Ba₂KNpO₅ [Immm] was studied in r2SCAN, where its absolute value of the spin moment μ_S at the Np site (SOC included) equals 1.70 Bohr magnetons.